Formula, Space group, System, Method, Remark, Result
Sc3AsS2, "Immm, No. 71", -, PBEsol, -, density of electronic states g(E) within roughly 0.4 eV on either side of the Fermi level 0.435 states/eV per atom
Cs2BaI4 (cesium barium iodide), "C2/m, No. 12", "neutral Ba vacancy, 28-atom supercell, elemental reference states", PBEsol+D3(BJ), doubtful: it includes the strain energy of another functional's geometry, defect formation enthalpy ΔH_f 6.83 eV
Pb2KC2O6F, "P63/mmc, No. 194", "nanosheet, 2 ML", r²SCAN+D3(BJ), -, VBM depth below vacuum 5.48 eV
TaNaOCl4, "C2/m, No. 12", "nanosheet, 1 layer thick", HSE06+D3, -, nearest-neighbor distance averaged over all atoms 2.319 Å; vertical distance between the top and bottom atoms 3.692 Å; a 3.841 Å; b-axis length 6.889 Å
ordered Hf0.5Ti2.5N2O3, "Cm, No. 8", -, r2SCAN, -, a 9.920 Å; b-axis length 3.867 Å; unit cell dimension c 9.892 Å
USeO5, "P21/m, No. 11", "substitutional N on the O site (site 1 of 3), 1 in every 20 substituted", rVV10, -, substitution energy E_sub 4.51 eV
ScAg2Zn, P4mm, "(110) surface, 9.4 Å film", r2SCAN, -, density of electronic states g(E) within roughly 0.2 eV on either side of the Fermi level 0.630 states/eV per atom
intermetallic Ti2NbCo3, "C2/c, No. 15", "substitutional vanadium on the Nb site, 1 in every 4 substituted", PBEsol, -, density of electronic states g(E) within roughly 0.4 eV on either side of the Fermi level 0.830 states/eV per atom
PuOCl, P4/nmm, -, PBEsol+U, -, magnetic moment per atom 1.67 μB per atom
ScMn4P2, P42/mnm, "(100) surface, 13.5 Å film", r²SCAN-L, doubtful: it includes the strain energy of another functional's geometry, surface energy γ 2.42 J m-2
MgLa3O (magnesium lanthanum oxide), "Pm-3m, No. 221", "neutral La vacancy, cell size N_atoms = 40", HSE06, -, density of electronic states g(E) within roughly 0.4 eV on either side of the Fermi level 0.709 states/eV per atom
Rb4GaI5, I4, "(100) surface, 11.2 Å film", r2SCAN, -, surface energy γ 0.12 J m-2
TiPdGe (titanium palladium germanide), "P-6m2, No. 187", "(11-20) facet, thickness t = 4.3 Å", LDA, doubtful: it includes the strain energy of another functional's geometry, surface energy γ 1.88 J m-2
Mg4ZnSn3, P4/mmm, "(110) surface, 4.5 Å film", rev-vdW-DF2, doubtful: it includes the strain energy of another functional's geometry, surface energy γ 0.58 J m-2
NbGeAs, P4/nmm, "neutral Nb-on-Ge antisite, 24-atom cell, from the pure elements", r2SCAN, -, defect formation enthalpy ΔH_f 2.25 eV
L12 Co3Ta, "Pm-3m, No. 221", "substitutional Ga on the Ta site, 1 in every 8 substituted", rVV10, -, substitution energy E_sub 1.23 eV
ordered Hg0.4Zn0.6Se0.4Te0.6, "R3m, No. 160", -, PET-OMAD-S (machine-learned potential), without LO-TO splitting, maximum zone-center phonon frequency (no LO-TO splitting) 222 cm^-1
GaTaO4 (gallium tantalum oxide), "Pna21, No. 33", "(100) facet, thickness t = 8.4 Å", TM, doubtful: it includes the strain energy of another functional's geometry, surface energy γ 1.24 J m-2
Rh2PdSi2 (rhodium palladium silicide), "P4/mbm, No. 127", "(100) facet, thickness t = 13.8 Å", r²SCAN+D3(BJ)-ATM, doubtful: it includes the strain energy of another functional's geometry, surface energy γ 2.42 J m-2
Ta4Ga2N (tantalum gallium nitride), "Pbam, No. 55", "(010) facet, thickness t = 14.7 Å", HSE06, -, electron work function 4.40 eV
Ca3Cs3SeI8, "Cm, No. 8", far configuration, r2SCAN, -, calculated maximum bandgap in the neighbourhood of the Fermi energy 2.832 eV; calculated energy gap between occupied and unoccupied states 0.811 eV
Sc2Se (scandium selenide), "Pnma, No. 62", "(100) facet, thickness t = 10.8 Å", PET-OMat-S (machine-learned potential), -, surface energy γ 0.80 J m-2
intermetallic SrIrNiZn, "R3m, No. 160", -, GAM, doubtful: it includes the strain energy of another functional's geometry, ΔE_f 0.13 eV atom⁻¹
Pd2Au3Cu, C2/m, "Ag substituting for Pd (site 1 of 3), 1 in 12", PBEsol, -, substitution energy E_sub -0.02 eV
Cd5Hg3Te8, Cm, "Al substituting for Hg (site 1 of 3), 1 in 6", r²SCAN+D3(BJ), -, calculated maximum bandgap in the neighbourhood of the Fermi energy 0.438 eV; calculated energy gap between occupied and unoccupied states 0.000 eV
ordered Li3As0.5Sb0.5, "P-6m2, No. 187", "neutral F interstitial defect, 24-atom supercell, elemental reference states", PBEsol, -, defect formation enthalpy ΔH_f -4.09 eV
SnGe4Si7, "P3m1, No. 156", "neutral interstitial Sn, 36-atom supercell, elemental reference states", r2SCAN, -, defect formation enthalpy ΔH_f 3.84 eV
intermetallic FeCu2Al4, "I4/mmm, No. 139", "(101) facet, thickness t = 11.5 Å", mTASK, -, electron work function 4.31 eV
GeSi4O10, Cm, "F substituting for O (site 3 of 7), 1 in 20", r²SCAN+D3(BJ), -, total spin moment per cell 1 Bohr magnetons; largest on-site spin moment 0.181 Bohr magnetons
intermetallic Ti2Al, "P-62m, No. 189", "neutral Ti vacancy (next to 6 Al and 6 Ti), cell size N_atoms = 36", SG4, -, density of electronic states g(E) within roughly 0.4 eV on either side of the Fermi level 0.975 states/eV per atom
Sc2Te3 (scandium telluride), "Immm, No. 71", "neutral F interstitial defect, cell size N_atoms = 45", WC, -, calculated energy gap between occupied and unoccupied states 0.000 eV
HfZrV4, F-43m, "neutral V vacancy, 24-atom cell", PBEsol, -, density of electronic states g(E) within roughly 0.4 eV on either side of the Fermi level 1.627 states/eV per atom